Within r²SCAN, ZrCo2Si2 (I4/mmm) (remark: not checked against measurements) is found to have a share of the projected density of states at the Fermi level (Zr s orbitals) of 1 %, a share of the projected density of states at the Fermi level (Zr d orbitals) of 33 %, a share of the projected density of states at the Fermi level (Co s orbitals) of 1 %, a share of the projected density of states at the Fermi level (Co p orbitals) of 2 %, a share of the projected density of states at the Fermi level (Co d orbitals) of 49 % and a share of the projected density of states at the Fermi level (Si s orbitals) of 1 %.

YCo2Si2 (I4/mmm) was studied in r²SCAN (remark: not checked against measurements), where its share of the projected density of states at the Fermi level (Y s orbitals) equals 1 %, its share of the projected density of states at the Fermi level (Y p orbitals) equals 1 %, its share of the projected density of states at the Fermi level (Y d orbitals) equals 20 %, its share of the projected density of states at the Fermi level (Co s orbitals) equals 1 %, its share of the projected density of states at the Fermi level (Co p orbitals) equals 3 % and its share of the projected density of states at the Fermi level (Co d orbitals) equals 55 %.

hexagonal SrNi2Ge (No. 194) was studied in r²SCAN (remark: not checked against measurements), where its share of the projected density of states at the Fermi level (Sr s orbitals) equals 6 %, its share of the projected density of states at the Fermi level (Sr p orbitals) equals 1 %, its share of the projected density of states at the Fermi level (Sr d orbitals) equals 4 %, its share of the projected density of states at the Fermi level (Ni s orbitals) equals 8 %, its share of the projected density of states at the Fermi level (Ni p orbitals) equals 4 % and its share of the projected density of states at the Fermi level (Ni d orbitals) equals 54 %.

Within r²SCAN, rhombohedral LaNi2Si (No. 166) (remark: not checked against measurements) is found to have a share of the projected density of states at the Fermi level (La s orbitals) of 3 %, a share of the projected density of states at the Fermi level (La p orbitals) of 1 %, a share of the projected density of states at the Fermi level (La d orbitals) of 30 %, a share of the projected density of states at the Fermi level (La f orbitals) of 3 %, a share of the projected density of states at the Fermi level (Ni s orbitals) of 3 % and a share of the projected density of states at the Fermi level (Ni p orbitals) of 4 %.

Cr3Si-type Mo3Sn was studied in r²SCAN (remark: not checked against measurements), where its share of the projected density of states at the Fermi level (Mo s orbitals) equals 2 %, its share of the projected density of states at the Fermi level (Mo p orbitals) equals 2 %, its share of the projected density of states at the Fermi level (Mo d orbitals) equals 92 %, its share of the projected density of states at the Fermi level (Sn p orbitals) equals 4 % and its share of the projected density of states at the Fermi level (Sn d orbitals) equals 1 %.

half-Heusler MgNiSb (F-43m) was studied in r²SCAN (remark: not checked against measurements), where its share of the projected density of states at the Fermi level (Mg s orbitals) equals 1 %, its share of the projected density of states at the Fermi level (Mg p orbitals) equals 4 %, its share of the projected density of states at the Fermi level (Ni s orbitals) equals 2 %, its share of the projected density of states at the Fermi level (Ni p orbitals) equals 8 %, its share of the projected density of states at the Fermi level (Ni d orbitals) equals 41 % and its share of the projected density of states at the Fermi level (Sb s orbitals) equals 2 %.

B2 RuSi was studied in r²SCAN (remark: not checked against measurements), where its share of the projected density of states at the Fermi level (Si s orbitals) equals 21 %, its share of the projected density of states at the Fermi level (Si p orbitals) equals 22 %, its share of the projected density of states at the Fermi level (Si d orbitals) equals 1 %, its share of the projected density of states at the Fermi level (Ru s orbitals) equals 2 %, its share of the projected density of states at the Fermi level (Ru p orbitals) equals 9 % and its share of the projected density of states at the Fermi level (Ru d orbitals) equals 45 %.

Within r²SCAN, tetragonal Os2Al3 (No. 139) (remark: not checked against measurements) is found to have a share of the projected density of states at the Fermi level (Al s orbitals) of 4 %, a share of the projected density of states at the Fermi level (Al p orbitals) of 30 %, a share of the projected density of states at the Fermi level (Al d orbitals) of 1 %, a share of the projected density of states at the Fermi level (Os s orbitals) of 2 %, a share of the projected density of states at the Fermi level (Os p orbitals) of 4 % and a share of the projected density of states at the Fermi level (Os d orbitals) of 60 %.

Within r²SCAN, HfCo2Si2 (I4/mmm) (remark: not checked against measurements) is found to have a share of the projected density of states at the Fermi level (Hf s orbitals) of 1 %, a share of the projected density of states at the Fermi level (Hf d orbitals) of 30 %, a share of the projected density of states at the Fermi level (Co s orbitals) of 1 %, a share of the projected density of states at the Fermi level (Co p orbitals) of 2 %, a share of the projected density of states at the Fermi level (Co d orbitals) of 51 % and a share of the projected density of states at the Fermi level (Si s orbitals) of 1 %.

Within r²SCAN, alpha-ThSi2-type LaSi2 (I41/amd) (remark: not checked against measurements) is found to have a share of the projected density of states at the Fermi level (La s orbitals) of 1 %, a share of the projected density of states at the Fermi level (La p orbitals) of 1 %, a share of the projected density of states at the Fermi level (La d orbitals) of 36 %, a share of the projected density of states at the Fermi level (La f orbitals) of 11 %, a share of the projected density of states at the Fermi level (Si s orbitals) of 15 % and a share of the projected density of states at the Fermi level (Si p orbitals) of 31 %.

Within r²SCAN, ScNi2Ga (Fm-3m) (remark: not checked against measurements) is found to have a share of the projected density of states at the Fermi level (Ga p orbitals) of 18 %.

Within r²SCAN, cubic Pd3In (No. 221) (remark: not checked against measurements) is found to have a share of the projected density of states at the Fermi level (Pd s orbitals) of 8 %, a share of the projected density of states at the Fermi level (Pd p orbitals) of 3 %, a share of the projected density of states at the Fermi level (Pd d orbitals) of 79 %, a share of the projected density of states at the Fermi level (In s orbitals) of 5 % and a share of the projected density of states at the Fermi level (In p orbitals) of 4 %.

D022 Al3Ti (No. 139) (D0_22 structure) was studied in r²SCAN (remark: not checked against measurements), where its share of the projected density of states at the Fermi level (Ti s orbitals) equals 1 %, its share of the projected density of states at the Fermi level (Ti p orbitals) equals 1 %, its share of the projected density of states at the Fermi level (Ti d orbitals) equals 68 %, its share of the projected density of states at the Fermi level (Al s orbitals) equals 4 %, its share of the projected density of states at the Fermi level (Al p orbitals) equals 25 % and its share of the projected density of states at the Fermi level (Al d orbitals) equals 3 %.

orthorhombic MgNiGe (No. 62) was studied in r²SCAN (remark: not checked against measurements), where its share of the projected density of states at the Fermi level (Mg s orbitals) equals 5 %, its share of the projected density of states at the Fermi level (Mg p orbitals) equals 3 %, its share of the projected density of states at the Fermi level (Ni s orbitals) equals 2 %, its share of the projected density of states at the Fermi level (Ni p orbitals) equals 4 %, its share of the projected density of states at the Fermi level (Ni d orbitals) equals 44 % and its share of the projected density of states at the Fermi level (Ge s orbitals) equals 3 %.

Within r²SCAN, trigonal NiCuSb2 (No. 164) (remark: not checked against measurements) is found to have a share of the projected density of states at the Fermi level (Sb s orbitals) of 9 % and a share of the projected density of states at the Fermi level (Sb p orbitals) of 50 %.

Within r²SCAN, SrCu2Ga (R-3m) (remark: not checked against measurements) is found to have a share of the projected density of states at the Fermi level (Ga s orbitals) of 2 % and a share of the projected density of states at the Fermi level (Ga p orbitals) of 53 %.